Calculated properties

formula & symmetry & case & functional & result \\
\hline
Sr2Mn2OTe2F2 & I4/mmm & on the lattice of Sr2Mn2OSe2F2 & SevenNet-l3i5 (machine-learned potential) & lowest optical phonon at the zone centre (negative if imaginary) 69.68 cm⁻¹ \\
Cs2SCl6 & Fm-3m & - & SCAN & formation energy -1.23 eV/atom \\
orthorhombic Ge$_{3}$SeTe$_{2}$ & Immm, orthorhombic & - & PET-OMAD-S (machine-learned potential) & bulk modulus 57 GPa \\
Heusler HfPd$_{2}$Sn & Fm-3m, cubic & (001) in-plane biaxial strain of -0.8% & DFT-PBEsol & volume 17.4 Å³/atom \\